Computed values

BiVN2Br2 (Amm2); AM05 (remark: doubtful: it includes the strain energy of another functional's geometry); formation energy: 0.67 eV/atom
orthorhombic CuF<sub>4</sub>Ga (#65); PET-MAD-S 1.6 (machine-learned potential) (remark: doubtful: it includes the strain energy of another functional's geometry); formation energy: -2.24 eV/atom
rhombohedral AlInO<sub>3</sub> (#155); DFT (r2SCAN) (remark: doubtful: it includes the strain energy of another functional's geometry); formation energy: -2.52 eV/atom
orthorhombic B<sub>4</sub>NbSc (#47); optB88-vdW (remark: doubtful: it includes the strain energy of another functional's geometry); formation energy: -0.94 eV/atom